Computed values

compound, space group, method, result
AgBrF3, "P1, #1", DFT-HSE06, calculated E_g (direct) 1.82 eV
Cs2NiO12Pu3, "R-3m, #166", DFT-r2SCAN, "m*_DOS (electrons) 5.2 m0; effective density of states in the conduction band at room temperature 3e+20 per cm³; E(next same-spin CB) − E(lowest CB) 0.00 eV; energy offset to the CBM of the other spin channel 0.34 eV; m_h* 2.5 m0; m*_DOS,h 1.5 m0"
MgMnSn4, "I4/mcm, #140", DFT-r2SCAN, "relative change in magnetic moment per unit volumetric strain, (dM/M)/(dV/V) 0.80; B 51.3 GPa"
AgPt5Sc6, "Immm, #71", DFT-r2SCAN, wavelength of the dip in reflectivity 430 nm; dip reflectivity R_dip 18 %
Ir3Mg2NiSn4, "P-4m2, #115", DFT-r2SCAN, bulk modulus B 116 GPa
CsF6RhZn, "Imma, #74", DFT-r2SCAN, EFG V_zz (Cs) 1.67 ×10²¹ V/m²; electric field gradient asymmetry η at the cesium nucleus 0.30; magnitude of the Cs quadrupole coupling constant 0.139 MHz; highest zero-field quadrupole resonance frequency of the Cs nuclei 0.029 MHz; EFG V_zz (Zn) -3.80 ×10²¹ V/m²; electric field gradient asymmetry η at the zinc nucleus 0.04
δ-O5PV, -, DFT-r2SCAN, mean Bader charge on vanadium atoms 2.37 e; mean Bader charge on phosphorus atoms 3.91 e; mean Bader charge on oxygen atoms -1.26 e
AcGeHZn, "P3m1, #156", DFT-r2SCAN, m_e* 0.18 m0
Ba2YCu5S6, C2/m, DFT-r2SCAN, r²SCAN bandgap excluding SOC 1.10 eV
BGeTa3, "Cmcm, #63", DFT-r2SCAN, tantalum 5d occupation number per atom 4.0; occupied Ta 5d band center relative to the Fermi level -2.90 eV; germanium 4s occupation number per atom 1.3; occupied Ge 4s band center relative to the Fermi level -9.96 eV; germanium 4p occupation number per atom 3.0; occupied Ge 4p band center relative to the Fermi level -3.98 eV
BaCaMoO6Sr, "F-43m, #216", DFT-r2SCAN, mass density 5.27 g/cm³
CuIrAsO6, C2/c, r2SCAN+U, maximum spin moment within an atomic sphere 0.74 μB; energy of the lowest competing magnetic order relative to the lowest altermagnetic order -4.6 meV per magnetic atom
As4Hf2ScZr, "P2/m, #10", DFT-r2SCAN, worst-axis ρ_0λ 15.1 ×10⁻¹⁶ Ω m²
Ir2Y2Zr3, "C2/m, #12", DFT-r2SCAN, calculated E_g 0.00 eV
Tl2TiW3O12, R-3m, DFT-r2SCAN, energy separation between the two highest valence bands 0.00 eV
Ti6CoAl2, P-62m, DFT-r2SCAN, mean Bader charge on titanium atoms 0.89 e; mean Bader charge on cobalt atoms -2.26 e; mean Bader charge on aluminum atoms -1.53 e
CoGa5U, "P4/mmm, #123", DFT-r2SCAN, "ħω_p (intraband, unscreened) 3.14 eV; lowest principal unscreened plasma frequency 2.85 eV; ħω of the lowest plasmon 15.04 eV; absorptance averaged over the solar spectrum in the opaque limit 44 %; visible light transmittance of a 10 nm film 17 %; bandwidth of hyperbolic dispersion 0.00 eV"
CuO6Pd3, "P1, #1", r2SCAN+U, EFG V_zz (Cu) -12.1 ×10²¹ V/m²; electric field gradient asymmetry η at the copper nucleus 0.29; magnitude of the Cu quadrupole coupling constant 64.2 MHz; highest zero-field quadrupole resonance frequency of the Cu nuclei 32.6 MHz
NNb3O7Sr, "Cm, #8", DFT-r2SCAN, second-order elastic constant C46 -1.1 GPa
MnO6Sr2Ti, "P4/mmm, #123", r2SCAN+U, V/N 11.4 Å³ per atom
Au8Pd4Y, "I4/mmm, #139", DFT-r2SCAN, shortest Pd–Au bond length 2.70 Å; shortest Y–Au bond length 3.04 Å
Hf2N, "P-3m1, #164", DFT-r2SCAN, mean Bader charge on nitrogen atoms -1.97 e
Sr2Cu3AlGe4, P-4m2, DFT-r2SCAN, copper 3d occupation number per atom 9.7; occupied Cu 3d band center relative to the Fermi level -3.29 eV; aluminum 3p occupation number per atom 2.2; occupied Al 3p band center relative to the Fermi level -4.36 eV; germanium 4s occupation number per atom 1.5; occupied Ge 4s band center relative to the Fermi level -8.50 eV
IrLa2Pt, "P-3m1, #164", DFT-r2SCAN, ε_1 at 633 nm 3.3; imaginary part of the dielectric constant at a wavelength of 633 nm 7.4